{"formula": "P4/nmm NdOCl(001) on Pnma PbBi2S4(001)", "xc": "r2SCAN+rVV10 with HSE06 band edges", "remark": "4f levels left out", "VBM of the film relative to the substrate [eV]": -1.51, "CBM of the film relative to the substrate [eV]": 3.15}
{"formula": "hexagonal ZnO(10-10)/pyroxene-type BiGaO3(010) heterojunction, lattice match 3", "xc": "r2SCAN+rVV10 with HSE06 band edges", "VBM of the film relative to the substrate [eV]": -0.329, "CBM of the film relative to the substrate [eV]": -0.749}
{"formula": "orthorhombic Na2S5(011)/cubic Si(100) heterojunction", "xc": "r2SCAN+rVV10 with HSE06 band edges", "VBM of the film relative to the substrate [eV]": -0.237, "CBM of the film relative to the substrate [eV]": 1.43}
{"formula": "cubic ZnS(110)/antifluorite Mg2Si(110) heterojunction", "xc": "r2SCAN+rVV10 with HSE06 band edges", "VBM of the film relative to the substrate [eV]": -2.08, "CBM of the film relative to the substrate [eV]": 0.786}
{"formula": "tetragonal NiF2(110)/thortveitite-type In2Si2O7(010) heterojunction", "xc": "r2SCAN+rVV10 with HSE06 band edges", "VBM of the film relative to the substrate [eV]": -0.183, "CBM of the film relative to the substrate [eV]": 1.03}
{"formula": "R-3m KTbS2(10-14) on I4/mmm Cs2HgO2(101), fit 2", "xc": "r2SCAN+rVV10 with HSE06 band edges", "remark": "4f levels left out", "VBM of the film relative to the substrate [eV]": 1.23, "CBM of the film relative to the substrate [eV]": 0.960}
{"formula": "hexagonal SrCuAs(0001)/hexagonal BN(0001) heterojunction", "xc": "r2SCAN+rVV10 with HSE06 band edges", "VBM of the film relative to the substrate [eV]": 5.46, "CBM of the film relative to the substrate [eV]": 0.469}
{"formula": "orthorhombic Sr2Ge(100)/rhombohedral ScBO3(10-11) heterojunction", "xc": "r2SCAN+rVV10 with HSE06 band edges", "VBM of the film relative to the substrate [eV]": 4.82, "CBM of the film relative to the substrate [eV]": -0.712}
{"formula": "P21/c LaTaO4(001) on R-3 CaPtF6(01-12)", "xc": "r2SCAN+rVV10 with HSE06 band edges", "VBM of the film relative to the substrate [eV]": 1.47, "CBM of the film relative to the substrate [eV]": 1.83}
{"formula": "trigonal TiS2(0001)/cubic BAs(111)B heterojunction", "xc": "r2SCAN+rVV10 with HSE06 band edges", "VBM of the film relative to the substrate [eV]": 0.109, "CBM of the film relative to the substrate [eV]": -1.03}
{"formula": "Pa-3 MgSe2(110) on I41/amd HfSiO4(101)", "xc": "r2SCAN+rVV10 with HSE06 band edges", "VBM of the film relative to the substrate [eV]": 3.33, "CBM of the film relative to the substrate [eV]": -1.29}
{"formula": "hexagonal BN(0001)/half-Heusler YNiSb(110) heterojunction", "xc": "r2SCAN+rVV10 with HSE06 band edges", "VBM of the film relative to the substrate [eV]": -3.87, "CBM of the film relative to the substrate [eV]": 1.24}
{"formula": "cubic TiPtGe(110)/tetragonal BaTiO3(100) heterojunction", "xc": "r2SCAN+rVV10 with HSE06 band edges", "VBM of the film relative to the substrate [eV]": 3.05, "CBM of the film relative to the substrate [eV]": 1.27}
{"formula": "trigonal La2O3(0001)/monoclinic LaNbO4(22-1) heterojunction", "xc": "r2SCAN+rVV10 with HSE06 band edges", "VBM of the film relative to the substrate [eV]": 0.538, "CBM of the film relative to the substrate [eV]": 0.551}
{"formula": "tetragonal LaCuOSe(102)/cubic ZnSe(100) heterojunction", "xc": "r2SCAN+rVV10 with HSE06 band edges", "VBM of the film relative to the substrate [eV]": 0.574, "CBM of the film relative to the substrate [eV]": 0.856}
{"formula": "tetragonal WO3(001)/orthorhombic Sb2S3(100) heterojunction", "xc": "r2SCAN+rVV10 with HSE06 band edges", "VBM of the film relative to the substrate [eV]": -2.15, "CBM of the film relative to the substrate [eV]": -2.27}
{"formula": "cubic K2SiF6(111)/cubic Si(111) heterojunction, lattice match 3", "xc": "r2SCAN+rVV10 with HSE06 band edges", "VBM of the film relative to the substrate [eV]": -4.86, "CBM of the film relative to the substrate [eV]": 4.22}
{"formula": "P63mc BeO(11-20) on R-3 MgPdF6(0001)", "xc": "r2SCAN+rVV10 with HSE06 band edges", "VBM of the film relative to the substrate [eV]": 1.26, "CBM of the film relative to the substrate [eV]": 6.62}
{"formula": "cubic CdTe(110)/tetragonal PbTiO3(100) heterojunction", "xc": "r2SCAN+rVV10 with HSE06 band edges", "VBM of the film relative to the substrate [eV]": 1.38, "CBM of the film relative to the substrate [eV]": -0.186}
{"formula": "hexagonal MoS2(0001)/tetragonal InGaAs2(112) [zincblende (110)] heterojunction", "xc": "r2SCAN+rVV10 with HSE06 band edges", "VBM of the film relative to the substrate [eV]": -0.577, "CBM of the film relative to the substrate [eV]": 0.310}
{"formula": "Fm-3m Na2Se(111) on R-3c Al2O3(0001)", "xc": "r2SCAN+rVV10 with HSE06 band edges", "VBM of the film relative to the substrate [eV]": 0.624, "CBM of the film relative to the substrate [eV]": -4.63}
{"formula": "I4/mmm CaO2(001) on P-4m2 InGaAs2(112) [zincblende (110)]", "xc": "r2SCAN+rVV10 with HSE06 band edges", "VBM of the film relative to the substrate [eV]": -1.30, "CBM of the film relative to the substrate [eV]": 3.25}
{"formula": "orthorhombic SrZrO3(010)/tetragonal BaCu2O2(001) heterojunction", "xc": "r2SCAN+rVV10 with HSE06 band edges", "VBM of the film relative to the substrate [eV]": -1.73, "CBM of the film relative to the substrate [eV]": 0.989}
{"formula": "P42/ncm AuBr(001) on F-43m AlAs(110)", "xc": "r2SCAN+rVV10 with HSE06 band edges", "VBM of the film relative to the substrate [eV]": -0.0803, "CBM of the film relative to the substrate [eV]": 0.443}